Formula & System & Theory & Remark & Adsorption energy (negative if bound) [eV] \\
\hline
Pt(MeCp)Me3 adsorbed on Si(111), with one H on each top Si atom & coverage 0.87 per nm², intact & r2SCAN+rVV10 & not checked against measurements & -0.43 \\